First-principles data

According to r2SCAN, tetragonal Mo-Pd-Zn compound MoPd₁₂Zn₃ (P4/mmm, no. 123) has a reflectance at a wavelength of 450 nm of 62 %, a reflectance at a wavelength of 550 nm of 59 %, a reflectance at a wavelength of 633 nm of 67 % and a reflectance at a wavelength of 650 nm of 68 %. According to r2SCAN, orthorhombic barium strontium tungsten nitride (BaSr₂WN₄) (Pmn2₁, no. 31) has a mean Bader atomic volume of barium of 28.1 Å3, a mean Bader atomic volume of strontium of 19.6 Å3, a mean Bader atomic volume of tungsten of 13.4 Å3 and a mean Bader atomic volume of nitrogen of 20.5 Å3.